Calculated properties

Crystal & Symmetry & Case & measured & Functional & Remark & Result \\
\hline
orthorhombic NiCoFe & Pnma, orthorhombic & - & - & DFT (PBEsol) & - & aggregate compressional wave velocity V_P 6.074 km s⁻¹; polycrystalline transverse sound velocity 3.041 km s⁻¹; Debye temperature Θ_D from the average sound velocity 462.0 K \\
orthorhombic NiPtCoSi3 & Pmm2, orthorhombic & - & - & optB88-vdW & - & mean density of states in a window of roughly ±0.2 eV centred on E_F 0.543 states/eV per atom \\
tetragonal Al2Cu3Co & P4mm, tetragonal & - & - & LDA (VWN) & - & computed VBM–CBM gap 0.00 eV \\
orthorhombic PtMn & Pmma, orthorhombic & - & PtMn (tetragonal, P4/mmm): ordered moment = 4.3 μB (for Mn, 290 K) & optB88-vdW & - & mean density of states in a window of roughly ±0.4 eV centred on E_F 0.641 states/eV per atom; maximum atom-resolved spin moment 3.629 Bohr magnetons \\
rhombohedral Bi2Au3La3AsH3 & R3, rhombohedral & - & - & TASK & - & effective mass of electrons 0.61 m_e \\
orthorhombic Ag2Co2Ca3SrN2 & Fmmm, orthorhombic & - & - & r2SCAN meta-GGA & doubtful & mean density of states in a window of roughly ±0.2 eV centred on E_F 0.469 states/eV per atom \\
hexagonal GaTa2Si & P6_3/mmc, hexagonal & - & - & PET-OMat-S (machine-learned potential) & - & polycrystalline shear modulus in the Voigt-Reuss-Hill approximation 89.80 GPa; Young's modulus (Voigt–Reuss–Hill average) 224.7 GPa; elastic constant C11 223.8 GPa; elastic constant C12 87.07 GPa; elastic constant C13 117.3 GPa; elastic constant C33 279.9 GPa \\
Ti2SnN & P63/mmc & - & - & r2SCAN meta-GGA & - & V/N 14.5 Å³/atom \\
monoclinic Si4H8N2S2 & C2/c, monoclinic & (100) in-plane biaxial strain of -2% & - & MS-PBEl & - & computed E_g (direct) 4.088 eV \\
rhombohedral SnAg2Cl6 & R-3, rhombohedral & (0001) in-plane biaxial strain of -3% & - & r2SCAN+D3(BJ) & doubtful & orientationally averaged effective hole mass (harmonic average) 1.871 m_e \\
orthorhombic CuW & Pmma, orthorhombic & - & - & BLYP & - & mean density of states in a window of roughly ±0.2 eV centred on E_F 0.649 states/eV per atom; Fermi-surface average of v_F 4.533 10⁵ m/s \\
tetragonal InHf8 & I4/mmm, tetragonal & - & - & r2SCAN meta-GGA & - & mean density of states in a window of roughly ±0.2 eV centred on E_F 0.868 states/eV per atom \\
hexagonal InNi3 & P6_3/mmc, hexagonal & - & - & SevenNet-0 (machine-learned potential) & - & V/N 13.1 Å³/atom \\
hexagonal NbP2 & P6/mmm, hexagonal & - & - & HSEsol & - & mean density of states in a window of roughly ±0.2 eV centred on E_F 0.515 states/eV per atom; Fermi-surface average of v_F 8.151 10⁵ m/s \\
orthorhombic CdPb3Se4 & Amm2, orthorhombic & external pressure of 2 GPa & - & GFN1-xTB (tight binding) & - & V/N 24.7 Å³/atom \\
orthorhombic Bi3In3Cu & Fmm2, orthorhombic & - & - & PET-OMAD-S (machine-learned potential) & doubtful: it relaxed to a cell whose proportions differ from the given one's by over 8%; without LO-TO splitting & highest optical phonon frequency at Γ 148 1/cm \\
ceria (CeO2) & Fm-3m, cubic & - & bulk modulus = 220 GPa (fluorite) & rVV10+U & - & incompressibility 182 GPa \\
tetragonal TlAgNaPO4 & I-4, tetragonal & lattice parameters set to KNaTlPO4 values & - & DFT (PBEsol) & - & orientationally averaged effective hole mass (harmonic average) 2.161 m_e \\
cubic SnIrFeMg & F-43m, cubic & - & - & MACE-MPA-0 (machine-learned potential) & doubtful: the cell is unstable against strain in DFT & polycrystalline shear modulus in the Voigt-Reuss-Hill approximation 37.65 GPa; Young's modulus (Voigt–Reuss–Hill average) 102.9 GPa; elastic constant C11 144.7 GPa; elastic constant C12 121.1 GPa; elastic constant C44 77.60 GPa; Poisson's ratio (Voigt–Reuss–Hill average) 0.367 \\
trigonal HfSn4S4Se6 & P3m1, trigonal & - & - & DFT-LDA & - & effective mass of electrons 0.41 m_e \\
rhombohedral Sn2CdHg2S5 & R3m, rhombohedral & - & - & r2SCAN meta-GGA & - & V/N 22.2 Å³/atom \\
LiO2Br & P42/ncm & on the lattice of LiO2Cl & - & rev-vdW-DF2 & - & elastic constant C11 44.54 GPa; elastic constant C12 39.06 GPa; elastic constant C13 22.06 GPa; elastic constant C33 27.52 GPa; elastic constant C44 -16.64 GPa \\
Ag5Pt2 & I4/mmm & on the lattice of Ag5Cu2 & - & DFT (PBEsol) & - & incompressibility 214 GPa \\
tetragonal InSbSe2 & P4/mmm, tetragonal & - & - & MACE-MPA-0 (machine-learned potential) & without LO-TO splitting & highest optical phonon frequency at Γ 115 1/cm \\